* an isolated pair of neutral In and Ba atoms, lowest electronic state found, spin-unrestricted: scalar-relativistic r²SCAN spin-squared expectation value ⟨S²⟩ at 0.35 Å 3.75, spin-squared expectation value ⟨S²⟩ at 0.4 Å 0.77, spin-squared expectation value ⟨S²⟩ at 0.45 Å 0.75, spin-squared expectation value ⟨S²⟩ at 0.5 Å 0.76, spin-squared expectation value ⟨S²⟩ at 0.6 Å 1.81, spin-squared expectation value ⟨S²⟩ at 0.7 Å 0.76
* Ge, interstitial W (W_i): HSE (remark: an unsure finite-size correction; a lower state may be missing; spin-orbit coupling matters here, and is left out; less sure for a partly filled d or f shell; this method missed its lab check) (0/1+) donor level above the valence band 0.46 eV, (0/1+) donor level below the conduction band 0.30 eV
* slab model of the antipolar orthorhombic Pbca Hf0.5Zr0.5O2 (010) surface (free-standing, 6 cation layers), indices defined for lattice constants 10.0, 5.2, 5.1 Å, hafnium and zirconium occupying alternate planes, double-sided adsorption with 5 H2O per side in a 51 Å² cell: r²SCAN+rVV10 (remark: not checked against measurements; some molecules are loosely bound and turn easily; sensitive to the arrangement of H) average bond length in cation layer 1 from the surface with the higher vacuum level 2.139 angstrom, average bond length in cation layer 2 from the surface with the higher vacuum level 2.142 angstrom, average bond length in cation layer 3 from the surface with the higher vacuum level 2.142 angstrom, average bond length in cation layer 4 from the surface with the higher vacuum level 2.142 angstrom, average bond length in cation layer 5 from the surface with the higher vacuum level 2.142 angstrom, average bond length in cation layer 6 from the surface with the higher vacuum level 2.138 angstrom
* Si_Hf at the 180° domain wall on (100) in polar orthorhombic Hf0.5Zr0.5O2 (space group Pca2_1), tetragonal distortion pattern retained, polar layers in registry, cations ordered in alternating (001) planes, q = 0, defect at fractional coordinates (0, 0, 0) of the nonpolar parent, 51 Å² of wall per defect, wall migration without O atoms leaving their cation tetrahedra: HSE06 on r²SCAN+rVV10 geometries (remark: not checked against measurements; the defect partly reverses its neighbours; the wall slides freely from some places; the fixed cell favours places midway through a step; depends on the cell's width) E_a for domain-wall motion past the defect (overall, easy direction) 0.556 eV, overall migration barrier of the domain wall past the defect in the harder direction 0.564 eV
* the reaction Ti(NH3)F3* → Ti(NH2)(HF)F2* on N/Ti-terminated TiN(100): RPBE//rev-vdW-DF2 (remark: no saddle, and the path may rise further) barrier along the proposed path, relative to the adsorbed reactant 1.49 eV
* alpha-quartz GeO2 (space group P3121), vacancy of O next to a vacancy of O, in its lowest form at each charge: r²SCAN (remark: not checked against measurements) relaxation volume in charge state 0 -16.1 Å3, biaxial strain coefficient of the formation energy, (001) plane, tensile strain positive, charge state q = 0 40 meV/%, strain derivative of the defect formation energy for uniaxial stress along [100] (tensile strain positive), charge state 0, minimum over defect orientations 0 meV/%, rate of change of the formation energy with uniaxial-stress tensile strain along [100], q = 0, highest value over orientations 21 meV/%
* zinc-blende GaAs (space group F-43m), Be on Ga's site, charge -1, no free-carrier scattering, 1e20 defects/cm³, 300 K, relaxation-time approximation: HSE06 (partly with r²SCAN force constants) + T-matrix and Boltzmann transport (remark: the same calculation in r2SCAN missed its lab check on dopants that give free carriers; the defect's scattering is probably a little low) ν at 50% cumulative κ_L 1.6 THz, phonon MFP Λ at κ_cum/κ_L = 50% 290 nm
* rutile TiO2 (space group P42/mnm), W on Ti's site, charge +1, spin 1/2, about D2h symmetry, nucleus: Ti with 6 O at 1.93 to 1.99 Å, 2.98 Å from the atom with the most spin, mean of 2 alike: DD-PBE0 on HSE06 geometries (remark: hardly checked against measurements for such a metal) isotropic part of the ⁴⁷Ti hyperfine tensor -6.96 MHz, titanium-47 axial hyperfine parameter b, defined by A∥ = a + 2b -0.63 MHz
* the gas-phase ion-pair formation e⁻ + SnBrI2 → SnBrI⁺ + I⁻ + e⁻: PBE0-D3(BJ)//ωB97X-D3(BJ) (remark: not checked against measurements) thermochemical threshold at 0 K 7.05 eV
* amorphous In-Ga-Zn oxide (In:Ga:Zn = 1:3:2), O atom (bonded to 1 Ga and 3 Zn; 3.46 Å from the defect) at interstitial H (charge -1; as a hydroxyl; nearest metals Ga at 2.4 Å, Zn at 2.6 Å, In at 2.9 Å, Zn at 3.0 Å and Zn at 3.0 Å): HSE06 on r²SCAN geometries (remark: such values missed their lab check; a learned potential made the glass; metals trap two of the electrons, and in HSE06 such forms are almost never as stable as charge +1; includes a lasting rearrangement of the glass) ¹⁷O C_Q 2.38 MHz
* ionizing collision of an electron with a free TiF4(NH3) molecule producing TiF3(NH3) + F⁺ + 2e: PBE0-D3(BJ)//ωB97X-D3(BJ) (remark: not checked against measurements) thermochemical threshold at 0 K 22.77 eV
* gaseous Zn(dmae)2, name: bis(2-dimethylaminoethoxo)zinc: B2GP-PLYP-D3(BJ)//ωB97X-D3(BJ) (remark: not checked against measurements; the ion is at best metastable; a dipole-bound anion wouldn't show in this basis) AEA -0.55 eV
* Ru at the Σ5 (001) twist grain boundary in bcc Mo, one solute atom per 0.99 nm²: r²SCAN (remark: only its sign was checked against measurements) change in Griffith work of interfacial separation per solute atom (Rice-Wang, negative if embrittling), solute at the energetically preferred site on either fracture surface 0.10 eV, ΔW_sep per unit area with the solute on its preferred fracture surface, at the most stable site 0.02 J/m^2
* 4H-SiC, complex of substitutional As on the Si site and substitutional N on the C site (As_Si–N_C), 4H polytype, charge +1, spin 1/2, on the hexagonal site of C and the quasi-cubic site of Si, about Cs symmetry, nucleus: C with 3 Si at 1.88 to 1.90 Å and 1 As at 1.92 Å, 1.92 Å from the atom with the most spin: r²SCAN on HSE06 geometries (remark: in a test radical the isotropic part was over 25% off the all-electron value) A_iso(¹³C) 16.3 MHz, anisotropic ¹³C HFC A_aniso (A∥ = A_iso + 2A_aniso) 6.26 MHz
* MgO (space group Fm-3m), Ga on Mg's site, in its lowest form at each charge: HSE (remark: not checked against measurements) isotropic elastic dipole in charge state +1 with the Fermi level at the VBM (positive for lattice expansion) -0.6 eV
* layer-ordered wurtzite AlN with In on 8.33% of cation sites, filling one basal plane after the next adjacent one, no applied stress or strain, modeled with an Al44In4N48 cell: r²SCAN (remark: the same calculation in r2SCAN+rVV10 missed its lab check) kt² 5.7 %
* bare Cu(100), butanethiol adsorbed, 1.01 nm² cell: r²SCAN+rVV10 difference in cell dipole moment, after minus before adsorption (positive if its positive end points outward) 0.56 e Å, ΔΦ_ads -1.02 eV, ΔE_ZPE of adsorption -0.01 eV, harmonic adsorption entropy at 250 °C and 1 bar -175 J/(mol K)
* gas-phase dissociative electron attachment e⁻ + ZnEt(iPr) → Zn(iPr)⁻ + C2H5: ωB97M-V//ωB97X-D3(BJ) (remark: not checked against measurements) thermochemical threshold at 0 K 1.93 eV
* the aqueous cleavage of the Si-N bond of SiH(NH2)2-NHSiH3 (a cluster model of hydrogen-rich nitride or polysilazane) by HF with H3O⁺, 3 further explicit waters, etchant at 1 mol/L, its parts already together, associative path: r²SCAN-D4/SMD//B3LYP-D4 (remark: this method missed its lab check; probably overstates the barrier, as another protonated group would leave first; ωB97M-V's Si-N barriers are far below those from measured etch rates) overall free-energy barrier ΔG‡ (25 °C, largest climb from the reactants or any earlier minimum) 19.3 kJ mol⁻¹, base-10 logarithm of the per-bond Eyring rate in s⁻¹ at 25 °C and a pre-associated etchant concentration of 1 mol L⁻¹ 9.4
* formation of CH3CH2O* and H* from CH3CH2OH* on the Ru(0001) slab with EtCp preadsorbed at a surface density of 1.9 nm⁻², surface cell area 1.59 nm²: optB88-vdW//rev-vdW-DF2 (remark: the same calculation in rev-vdW-DF2 missed its lab check on clean surfaces' barriers; any barrier to entering the layer is left out) transition-state level on the energy profile, with the gas-phase reactant as zero -0.13 eV
* ionizing collision of an electron with a free GaBr3 molecule producing GaBr2 + Br⁺ + 2e: CCSD(T)//ωB97X-D3(BJ) (remark: not checked against measurements) thermochemical threshold at 0 K 15.19 eV
* initial complex formed between WOCl4 and H2O2 in the gas phase before protolytic cleavage to WO(OOH)Cl3 and HCl, calculated as a singlet: PW6B95-D3(BJ)//ωB97X-D3(BJ) (remark: not checked against measurements) H − H(separated reactants) at 298 K -54.5 kJ mol⁻¹
* CH3CH2CH2CH3* dissociation to CH3CH2CH2CH2* + H* on the RhAl(110) surface exposing both Al and Rh: harmonic transition-state theory on rev-vdW-DF2 (remark: this method missed its lab check on barriers) lg(k_fwd/s⁻¹) at 200 °C 4.4, lg(k_fwd/s⁻¹) at 300 °C 5.8, lg(k_fwd/s⁻¹) at 400 °C 6.8, log10 of the reverse rate constant in s⁻¹ at 300 °C, per site at unit coverages 8.0, log10 of the reactive uptake coefficient per gas-surface collision at T = 300 °C -5.8
* Ni(acac)2 adsorbed on α-cristobalite SiO2(101) with 4.9 single silanols per nm², coverage 0.61 × 10¹⁴ cm⁻², molecular state: HSE06-D3//r²SCAN+rVV10 (remark: the same calculation in r2SCAN+rVV10 missed its lab check) adsorbate binding energy E_b (more negative = stronger binding) -1.56 eV